{"compound": "Rh/AlGaN₂(10-10) Schottky contact", "method": "r2SCAN with HSE06 band edges", "remark": "this method failed its lab check", "n-type barrier height [eV]": 2.03, "p-type barrier height [eV]": 2.15}
{"compound": "Er on InAlAs2(001)", "method": "r2SCAN with HSE06 band edges", "remark": "this method failed a lab check: a barrier's change between two contacts on one III–V crystal; this method failed a lab check: a barrier's change between two nitrides or other such compounds on Si or Ge; 4f levels left out", "n-type barrier height [eV]": 0.70, "p-type barrier height [eV]": 0.66}
{"compound": "monolayer MoSSe (S side down) on Ta(110)", "method": "r2SCAN+rVV10 with HSE06 band edges", "remark": "this method failed a lab check: a barrier's change between two contacts, against spectra", "n-type barrier height [eV]": 0.73, "p-type barrier height [eV]": 1.217}
{"compound": "VP/Si(111) Schottky contact", "method": "r2SCAN with HSE06 band edges", "remark": "this method failed its lab check", "n-type barrier height [eV]": 0.66, "p-type barrier height [eV]": 0.46}
{"compound": "Nd₂O₃(0001) contacted by Sr(0001)", "method": "r2SCAN+rVV10 with HSE06 band edges", "remark": "this method failed a lab check: a barrier's change between two metals on one substrate; 4f levels left out", "n-type barrier height [eV]": 0.92, "p-type barrier height [eV]": 4.36}
{"compound": "PdGa₅/AlGaAs₂(001) Schottky contact", "method": "r2SCAN with HSE06 band edges", "remark": "this method failed its lab check", "n-type barrier height [eV]": 0.92, "p-type barrier height [eV]": 0.82}
{"compound": "Er/ZnS(110) Schottky contact", "method": "r2SCAN with HSE06 band edges", "remark": "this method failed a lab check: a barrier's change between two contacts on one III–V crystal; this method failed a lab check: a barrier's change between two nitrides or other such compounds on Si or Ge; 4f levels left out", "n-type barrier height [eV]": 0.61, "p-type barrier height [eV]": 2.74}
{"compound": "Er₅Si₃/Si(111) Schottky contact, with interfacial Pd", "method": "r2SCAN with HSE06 band edges", "remark": "this method failed its lab check; 4f levels left out", "n-type barrier height [eV]": 0.28, "p-type barrier height [eV]": 0.84}
{"compound": "ScSi/Si(100) Schottky contact, with interfacial Ga", "method": "r2SCAN with HSE06 band edges", "remark": "this method failed its lab check", "n-type barrier height [eV]": 0.42, "p-type barrier height [eV]": 0.69}
{"compound": "film of Si₀.₈Tm₀.₂O₁.₉ on 4H-SiC", "method": "r2SCAN with hybrid band edges", "remark": "a learned potential made the glass; this method failed a lab check: barrier for electrons; 4f levels left out", "conduction band discontinuity (barrier for electrons) [eV]": 2.18}
{"compound": "Ba₃In₂O₆(001) contacted by ScAs(100)", "method": "r2SCAN+rVV10 with HSE06 band edges", "remark": "this method failed a lab check: a barrier's change between two metals on one substrate", "n-type barrier height [eV]": -0.03, "p-type barrier height [eV]": 2.15}
{"compound": "KLuS₂(10-14) contacted by PtCoO₂(01-12)", "method": "r2SCAN+rVV10 with HSE06 band edges", "remark": "this method failed a lab check: a barrier's change between two metals on one substrate", "n-type barrier height [eV]": 1.91, "p-type barrier height [eV]": 1.37}
{"compound": "R-3m Y2C(0001) on R-3c Al2O3(0001)", "method": "r2SCAN+rVV10 with HSE06 band edges", "remark": "this method failed a lab check: a barrier's change between two metals on one substrate", "n-type barrier height [eV]": 2.68, "p-type barrier height [eV]": 5.51}
{"compound": "AuIn₂/6H-SiC(000-1) Schottky contact", "method": "r2SCAN with HSE06 band edges", "remark": "this method failed its lab check", "n-type barrier height [eV]": 2.03, "p-type barrier height [eV]": 0.87}
{"compound": "LaCuOSe(100) contacted by LaPb₃(110)", "method": "r2SCAN+rVV10 with HSE06 band edges", "remark": "this method failed a lab check: a barrier's change between two metals on one substrate", "n-type barrier height [eV]": 1.09, "p-type barrier height [eV]": 1.53}
{"compound": "TiGe₂/ZnO(0001) Schottky contact", "method": "r2SCAN with HSE06 band edges", "remark": "this method failed its lab check", "n-type barrier height [eV]": -0.96, "p-type barrier height [eV]": 3.46}
{"compound": "Ti/BAs(001) Schottky contact", "method": "r2SCAN with HSE06 band edges", "remark": "this method failed a lab check: a barrier's change between two contacts on one III–V crystal; this method failed a lab check: a barrier's change between two nitrides or other such compounds on Si or Ge", "n-type barrier height [eV]": 1.15, "p-type barrier height [eV]": 0.61}
{"compound": "Cd(0001) on LiYF4(112) (scheelite structure)", "method": "r2SCAN+rVV10 with HSE06 band edges", "n-type barrier height [eV]": 3.63}
{"compound": "Be/CdTe(110) Schottky contact", "method": "r2SCAN with HSE06 band edges", "remark": "this method failed a lab check: a barrier's change between two contacts on one III–V crystal; this method failed a lab check: a barrier's change between two nitrides or other such compounds on Si or Ge", "n-type barrier height [eV]": 0.04, "p-type barrier height [eV]": 1.20}
{"compound": "WSi₂/F-terminated diamond(110) Schottky contact", "method": "r2SCAN with HSE06 band edges", "remark": "this method failed its lab check", "n-type barrier height [eV]": 1.51, "p-type barrier height [eV]": 3.78}
{"compound": "N in place of Si at the interface of NiSi2(001) on Si(001)", "system": "1.69×10¹⁴ per cm²", "method": "HSE06", "remark": "another sort of site lies lower; a nearly equal site gives another shift; this method puts another site lower; an idealized interface; the same calculation in r2SCAN failed its lab check", "barrier height for electrons (ΦB,n) [eV]": 0.38, "Schottky barrier height to p-type material, φBp [eV]": 0.77}
{"compound": "Ni₂Si/Si(110) Schottky contact, with interfacial Ba", "method": "r2SCAN with HSE06 band edges", "remark": "this method failed its lab check", "n-type barrier height [eV]": 0.35, "p-type barrier height [eV]": 0.76}
{"compound": "Ni/BP(001) Schottky contact", "method": "r2SCAN with HSE06 band edges", "remark": "this method failed a lab check: a barrier's change between two contacts on one III–V crystal; this method failed a lab check: a barrier's change between two nitrides or other such compounds on Si or Ge", "n-type barrier height [eV]": 1.22, "p-type barrier height [eV]": 0.73}
{"compound": "monolayer HfS2 on Ta(110)", "method": "r2SCAN+rVV10 with HSE06 band edges", "remark": "the sheet didn't stay whole; this method failed a lab check: a barrier's change between two contacts, against spectra", "n-type barrier height [eV]": 0.521, "p-type barrier height [eV]": 1.532}